Simulation summary

Task: estimate the r²SCAN+rVV10//rev-vdW-DF2 result for the reaction (MeCp)* → cyclo[C(CH2)CHCHCHCH]* + H* on Ir(111) (remark: not checked against measurements).
Answer: Δ$_{r}$E for separately adsorbed species -0.62 eV